Simulation summary

4H-SiC, P substituting for C, 4H polytype, quasicubic carbon site, +1 charge state, defect density 1 × 10²⁰ cm⁻³, without phonon-electron scattering, orientational average by PBEsol (partly with r2SCAN force constants) + T-matrix and Boltzmann transport (remark: the same calculation in r2SCAN missed its lab check on dopants that give free carriers) → lattice thermal conductivity at 300 K (with only the defect's mass change) 344 W/(m K)